6-layer WS2 with AbA BcB CaC AbA BcB CaC stacking, stacking listed bottom to top, anions in uppercase; rev-vdW-DF2 (remark: not checked against measurements); valence band edge Ev relative to the vacuum above the top surface -5.454 eV; conduction band minimum relative to the top vacuum level -4.480 eV
WSe2 (5 ML, layer sequence AbA CaC AbA CaC AbA), stacking listed bottom to top, anions in uppercase; LDA (remark: not checked against measurements); valence band edge Ev relative to the vacuum above the top surface -5.099 eV; conduction band minimum relative to the top vacuum level -4.117 eV
an 8-layer stack of MoS2 in AbA BcB CaC AbA BcB CaC AbA BcB stacking, sites lettered from the bottom, anions in capitals; rev-vdW-DF2 (remark: not checked against measurements); valence band edge Ev relative to the vacuum above the top surface -5.621 eV; conduction band minimum relative to the top vacuum level -4.919 eV
5-layer stack of H-MoTe2 in AbA BcB CaC AbA BcB stacking, stacking listed bottom to top, anions in uppercase; rev-vdW-DF2 with spin-orbit coupling (remark: not checked against measurements); absolute K-point VBM position (referenced to the vacuum above) -4.956 eV; layer-projected weight of the valence band maximum (VBM) on layer 1 from the bottom 0.00 %; layer-projected weight of the valence band maximum (VBM) on layer 2 from the bottom 0.00 %; layer-projected weight of the valence band maximum (VBM) on layer 3 from the bottom 0.00 %; layer-projected weight of the valence band maximum (VBM) on layer 4 from the bottom 2 %; layer-projected weight of the valence band maximum (VBM) on layer 5 from the bottom 98 %
3-layer stack of MoSi2N4 in AbBcBbA CaAbAaC AcCbCcA stacking, stacking listed bottom to top, anions in uppercase; rev-vdW-DF2 with spin-orbit coupling (remark: not checked against measurements); VB edge position at Γ relative to E_vac on the upper side -5.517 eV; layer-projected weight of the valence band maximum (VBM) on layer 1 from the bottom 3 %; layer-projected weight of the valence band maximum (VBM) on layer 2 from the bottom 59 %; layer-projected weight of the valence band maximum (VBM) on layer 3 from the bottom 38 %; CBM at K vs. vacuum (top surface) -3.972 eV; wavefunction weight on layer 1 from the bottom at the conduction band edge Ec 100 %
SnSe2 on HfSe2 (antiparallel heterobilayer, AbC AcB stacking), stacking listed bottom to top, anions in uppercase, layers strained to a common in-plane lattice constant; rev-vdW-DF2 with spin-orbit coupling (remark: not checked against measurements); VB edge position at Γ relative to E_vac on the upper side -5.592 eV; layer-projected weight of the valence band maximum (VBM) on layer 1 from the bottom 98 %; layer-projected weight of the valence band maximum (VBM) on layer 2 from the bottom 2 %; conduction band minimum at M relative to the top vacuum level -5.386 eV; wavefunction weight on layer 1 from the bottom at the conduction band edge Ec 3 %; wavefunction weight on layer 2 from the bottom at the conduction band edge Ec 97 %
bilayer of α-In2Se3-type Ga2Se3 (fourfold side down) in AbBcA BaAcB stacking, stacking listed bottom to top, anions in uppercase; rev-vdW-DF2 (remark: not checked against measurements; rough, as the gap is nearly or fully closed); valence band edge Ev relative to the vacuum above the top surface -6.179 eV; conduction band minimum relative to the top vacuum level -6.129 eV
single-layer MoS2 stacked on polar single-layer CuBiP2S6, 2×2 stacked on 1×1, lattice mismatch accommodated by straining the polar layer, polarized away from MoS2 with its Cu on the far side; rev-vdW-DF2 (remark: not checked against measurements); valence band edge Ev relative to the vacuum above the top surface -6.103 eV; conduction band minimum relative to the top vacuum level -4.508 eV
parallel heterobilayer of ZrSe2 on GaSe with AbbA BcA stacking, stacking listed bottom to top, anions in uppercase, layers strained to a common in-plane lattice constant; rev-vdW-DF2 with spin-orbit coupling (remark: not checked against measurements); VB edge position at Γ relative to E_vac on the upper side -5.624 eV; layer-projected weight of the valence band maximum (VBM) on layer 1 from the bottom 1 %; layer-projected weight of the valence band maximum (VBM) on layer 2 from the bottom 99 %; conduction band minimum at M relative to the top vacuum level -5.352 eV; wavefunction weight on layer 1 from the bottom at the conduction band edge Ec 1 %; wavefunction weight on layer 2 from the bottom at the conduction band edge Ec 99 %
an antiparallel bilayer of HfSe2 on GaSe in AbbA CbA stacking, sites lettered from the bottom, anions in capitals, strained to a common lattice; optB86b-vdW (remark: not checked against measurements); valence band edge Ev relative to the vacuum above the top surface -5.701 eV; conduction band minimum relative to the top vacuum level -5.143 eV
single-layer AlS with a GaSe-type structure stacked on polar single-layer α-In2Se3, 2×2 on √3×√3 cells, rotated by 30°, the polar layer strained to fit, the polar layer's dipole towards GaSe-type AlS, which lies on its fourfold side; rev-vdW-DF2 (remark: not checked against measurements); valence band edge Ev relative to the vacuum above the top surface -5.362 eV; conduction band minimum relative to the top vacuum level -4.613 eV
5-layer stack of InSe in AbbA BccB AbbA BccB AbbA stacking, stacking listed bottom to top, anions in uppercase; HSE06 on r2SCAN+rVV10 geometries (remark: not checked against measurements); E_VBM − E_vac(top) at 0.09 of the way from Γ to M -5.879 eV; layer-projected weight of the valence band maximum (VBM) on layer 1 from the bottom 10 %; layer-projected weight of the valence band maximum (VBM) on layer 2 from the bottom 24 %; layer-projected weight of the valence band maximum (VBM) on layer 3 from the bottom 33 %; layer-projected weight of the valence band maximum (VBM) on layer 4 from the bottom 24 %; layer-projected weight of the valence band maximum (VBM) on layer 5 from the bottom 10 %
antiparallel-stacked SnS2 bilayer in the AbC AcB configuration, under a normal load of 4 GPa, stacking sequence read from the bottom, uppercase = anion; rev-vdW-DF2 (remark: not checked against measurements); valence band edge Ev relative to the vacuum above the top surface -6.669 eV; conduction band minimum relative to the top vacuum level -5.500 eV
4-layer stack of BN in Ab Ca Ac Cb stacking, stacking listed bottom to top, anions in uppercase; optB86b-vdW (remark: not checked against measurements); valence band edge Ev relative to the vacuum above the top surface -5.884 eV; conduction band minimum relative to the top vacuum level -1.562 eV
a parallel bilayer of ZrS2 on GaSe in AbbA CaB stacking, sites lettered from the bottom, anions in capitals, strained to a common lattice; LDA (remark: not checked against measurements); valence band edge Ev relative to the vacuum above the top surface -5.961 eV; conduction band minimum relative to the top vacuum level -5.500 eV
MoSe2/WSe2/WSe2 trilayer with AbA BaB AbA stacking (bottom to top), stacking listed bottom to top, anions in uppercase, layers strained to a common in-plane lattice constant; optB86b-vdW (remark: not checked against measurements); valence band edge Ev relative to the vacuum above the top surface -5.119 eV; conduction band minimum relative to the top vacuum level -4.039 eV
antiparallel-stacked PtS2 bilayer in the AbC AcB configuration, biaxial strain of -4%, stacking sequence read from the bottom up, capital letters denote anions; r2SCAN+rVV10 (remark: not checked against measurements); E_VBM − E_vac (top-side vacuum, k at 0.29 of Γ→K) -6.161 eV; layer-projected weight of the valence band maximum (VBM) on layer 1 from the bottom 55 %; layer-projected weight of the valence band maximum (VBM) on layer 2 from the bottom 45 %; CBM energy at 0.71 of the distance from Γ to K, referenced to the top-surface vacuum level -4.746 eV; wavefunction weight on layer 1 from the bottom at the conduction band edge Ec 27 %; wavefunction weight on layer 2 from the bottom at the conduction band edge Ec 73 %
MoSe2 (3 ML, layer sequence AbA BcB AbA), stacking listed bottom to top, anions in uppercase; r2SCAN+rVV10 (remark: not checked against measurements); VB edge position at Γ relative to E_vac on the upper side -5.246 eV; layer-projected weight of the valence band maximum (VBM) on layer 1 from the bottom 19 %; layer-projected weight of the valence band maximum (VBM) on layer 2 from the bottom 61 %; layer-projected weight of the valence band maximum (VBM) on layer 3 from the bottom 19 %; CBM energy at 0.56 of the distance from Γ to K, referenced to the top-surface vacuum level -4.043 eV; wavefunction weight on layer 1 from the bottom at the conduction band edge Ec 29 %
an SnS-type monolayer of GeSe, at +1% biaxial strain, relaxed from a polar start; r2SCAN+rVV10 (remark: not checked against measurements); valence band maximum relative to the vacuum above (at 0.76 of the way from Γ to X) -5.091 eV; CBM energy at 0.76 of the distance from Γ to Y, referenced to the top-surface vacuum level -3.354 eV
bilayer of α-In2Se3-type Ga2S3 (fourfold side up) on α-In2Se3-type Ga2S3 (fourfold side down) in AbBcA BcAaB stacking, stacking listed bottom to top, anions in uppercase; rev-vdW-DF2 with spin-orbit coupling (remark: not checked against measurements); E_VBM − E_vac(top) at 0.33 of the way from Γ to M -5.523 eV; layer-projected weight of the valence band maximum (VBM) on layer 1 from the bottom 50 %; layer-projected weight of the valence band maximum (VBM) on layer 2 from the bottom 50 %; vacuum-aligned CBM at the Gamma point (top-side vacuum reference) -3.987 eV; wavefunction weight on layer 1 from the bottom at the conduction band edge Ec 50 %; wavefunction weight on layer 2 from the bottom at the conduction band edge Ec 50 %
SnS-type SnSe monolayer, zigzag-direction strain of +2%, laterally clamped, geometry optimization from a polar state; r2SCAN (remark: not checked against measurements); valence band edge Ev relative to the vacuum above the top surface -4.851 eV; conduction band minimum relative to the top vacuum level -3.214 eV
stack of MoS2, WS2 and WS2 (bottom to top) in AbA BaB CbC stacking, stacking listed bottom to top, anions in uppercase, layers strained to a common in-plane lattice constant; r2SCAN+rVV10 (remark: not checked against measurements); VB edge position at Γ relative to E_vac on the upper side -5.386 eV; layer-projected weight of the valence band maximum (VBM) on layer 1 from the bottom 15 %; layer-projected weight of the valence band maximum (VBM) on layer 2 from the bottom 62 %; layer-projected weight of the valence band maximum (VBM) on layer 3 from the bottom 24 %; CBM at K vs. vacuum (top surface) -4.305 eV; wavefunction weight on layer 1 from the bottom at the conduction band edge Ec 100 %
an NbOI2-type monolayer of NbOCl2, at +4% biaxial strain, relaxed from a polar start; PBEsol with spin-orbit coupling (remark: not checked against measurements); valence band maximum relative to the vacuum above (at X) -5.798 eV; CBM at Y vs. vacuum (top surface) -4.784 eV
parallel bilayer of H-WTe2 on H-MoTe2 in AbA CaC stacking, stacking listed bottom to top, anions in uppercase, layers strained to a common in-plane lattice constant; r2SCAN+rVV10 (remark: not checked against measurements); absolute K-point VBM position (referenced to the vacuum above) -4.887 eV; layer-projected weight of the valence band maximum (VBM) on layer 1 from the bottom 0.00 %; layer-projected weight of the valence band maximum (VBM) on layer 2 from the bottom 100 %; CBM at K vs. vacuum (top surface) -3.819 eV; wavefunction weight on layer 1 from the bottom at the conduction band edge Ec 100 %; wavefunction weight on layer 2 from the bottom at the conduction band edge Ec 0.00 %
AcBbA BcCaB-stacked bilayer In2S3 (α-In2Se3 structure) with the tetrahedral sides facing each other, stacking listed bottom to top, anions in uppercase; r2SCAN+rVV10 (remark: not checked against measurements; a layer's own planes slip at some shifts, so it may keep its form only by symmetry); E_VBM − E_vac(top) at 0.25 of the way from Γ to M -7.390 eV; layer-projected weight of the valence band maximum (VBM) on layer 1 from the bottom 100 %; layer-projected weight of the valence band maximum (VBM) on layer 2 from the bottom 0.00 %; vacuum-aligned CBM at the Gamma point (top-side vacuum reference) -6.005 eV; wavefunction weight on layer 1 from the bottom at the conduction band edge Ec 47 %; wavefunction weight on layer 2 from the bottom at the conduction band edge Ec 53 %
NbOI2-type NbOBr2 monolayer, at +4% strain along the halogen-bridged axis with the other axis held, relaxed from a polar start; r2SCAN+rVV10 (remark: not checked against measurements); valence band maximum relative to the vacuum above (at X) -5.876 eV; CBM at Y vs. vacuum (top surface) -4.902 eV
monolayer PtSe2 on monolayer SnS2 (parallel, AbC BcA stacking), stacking listed bottom to top, anions in uppercase, layers strained to a common in-plane lattice constant; r2SCAN+rVV10 (remark: not checked against measurements); E_VBM − E_vac(top) at 0.16 of the way from Γ to M -5.928 eV; layer-projected weight of the valence band maximum (VBM) on layer 1 from the bottom 0.00 %; layer-projected weight of the valence band maximum (VBM) on layer 2 from the bottom 100 %; conduction band minimum at M relative to the top vacuum level -5.198 eV; wavefunction weight on layer 1 from the bottom at the conduction band edge Ec 98 %; wavefunction weight on layer 2 from the bottom at the conduction band edge Ec 2 %
Janus H-MoSTe monolayer (Te-Mo-S, S facing up) on a single WSe2 layer in AbA BaB registry, stacking listed bottom to top, anions in uppercase, layers strained to a common in-plane lattice constant; LDA (remark: not checked against measurements); valence band edge Ev relative to the vacuum above the top surface -6.170 eV; conduction band minimum relative to the top vacuum level -5.239 eV
an antiparallel bilayer of PtSe2 on HfS2 in AbC BaC stacking, sites lettered from the bottom, anions in capitals, strained to a common lattice; HSE06 on r2SCAN+rVV10 geometries (remark: not checked against measurements); VB edge position at Γ relative to E_vac on the upper side -6.020 eV; layer-projected weight of the valence band maximum (VBM) on layer 1 from the bottom 0.00 %; layer-projected weight of the valence band maximum (VBM) on layer 2 from the bottom 100 %; conduction band minimum at M relative to the top vacuum level -5.015 eV; wavefunction weight on layer 1 from the bottom at the conduction band edge Ec 100 %; wavefunction weight on layer 2 from the bottom at the conduction band edge Ec 0.00 %
a parallel bilayer of SnSe2 in AbC AbC stacking, sites lettered from the bottom, anions in capitals; r2SCAN+rVV10 (remark: not checked against measurements); E_VBM − E_vac(top) at 0.29 of the way from Γ to M -6.298 eV; layer-projected weight of the valence band maximum (VBM) on layer 1 from the bottom 50 %; layer-projected weight of the valence band maximum (VBM) on layer 2 from the bottom 50 %; conduction band minimum at M relative to the top vacuum level -5.312 eV; wavefunction weight on layer 1 from the bottom at the conduction band edge Ec 50 %; wavefunction weight on layer 2 from the bottom at the conduction band edge Ec 50 %
single-layer MoS2 stacked on polar single-layer CuGaP2Se6, (2×2)/(1×1) supercell, lattice mismatch taken up by the polar layer, its dipole and Cu side facing MoS2; rev-vdW-DF2 (remark: not checked against measurements); valence band edge Ev relative to the vacuum above the top surface -5.708 eV; conduction band minimum relative to the top vacuum level -4.748 eV
parallel bilayer of MgCl2 on H-MoTe2 in AbA CaB stacking, stacking listed bottom to top, anions in uppercase, layers strained to a common in-plane lattice constant; optB86b-vdW (remark: not checked against measurements); valence band edge Ev relative to the vacuum above the top surface -4.902 eV; conduction band minimum relative to the top vacuum level -3.831 eV